Crystal, Case, Theory, Remark, ω_harm (intensity-weighted mean) [cm⁻¹]
α-cristobalite SiO2(101) with a single-silanol density of 4.9 nm⁻², "band of the bend of OH bonded to Si (mixed with the Si-O stretch of OH bonded to Si; motion of the slab's own bonds; the lower in wavenumber of 2 such; 2 modes per cell) at the reacting site before the step O-HfCl3* + glycol → O-HfCl2(OCH2CH2OH)* + HCl (earlier: HfCl4 binds at O-H and loses Cl as HCl), simulation cell of 1.6 nm²", rev-vdW-DF2, "such values missed their lab check in r2SCAN+rVV10; less sure, as it couples to atoms that were held", 843